Within DFT-PBEsol, a neutral Au monovacancy (VAu) (site 3 of 3) in La2Au4GaSi3 (space group P-4m2, no. 115) (30 atoms per supercell) is found to have a density of states within about 0.4 eV of the Fermi level of 0.396 states/eV per atom. Within AM05, neutral Sc on the Al site (ScAl) (6-fold site) in Sc3NiAl5 (space group P31m, no. 157) (27 atoms per supercell) is found to have a density of states within about 0.4 eV of the Fermi level of 0.488 states/eV per atom. Within r2SCAN+SOC, neutral Cu at an interstitial site (Cu_i) in Ge5Si9C2 (space group Pmm2, no. 25) (32 atoms per supercell) is found to have a density of states within about 0.4 eV of the Fermi level of 0.112 states/eV per atom. Neutral Zn on the Au site (ZnAu) in RuAuZn2 (space group P4/mmm, no. 123) (32 atoms per supercell) was studied in DFT-HSE06, where its density of states within about 0.4 eV of the Fermi level equals 0.256 states/eV per atom. Within DFT-HSE06, substitutional Ti on the Hf site (TiHf) (13-fold site) in Hf4RhAu (space group P4/mmm, no. 123) (on 1 of 16 sublattice sites) is found to have a density of states within about 0.4 eV of the Fermi level of 0.424 states/eV per atom. Substitutional La on the Sr site (LaSr) (15-fold site) in Sr3Ir2Ga4 (space group C2/m, no. 12) (on 1 of 12 sublattice sites) was studied in optB88-vdW, where its density of states within about 0.4 eV of the Fermi level equals 0.595 states/eV per atom. A neutral O monovacancy (VO) in Y3CuO (space group Cmcm, no. 63) (30 atoms per supercell) was studied in r2SCAN+rVV10, where its density of states within about 0.4 eV of the Fermi level equals 0.797 states/eV per atom. Within HSE03, Pd6SnBi2 (space group Cm, no. 8) is found to have a density of states within about 0.4 eV of the Fermi level of 0.289 states/eV per atom.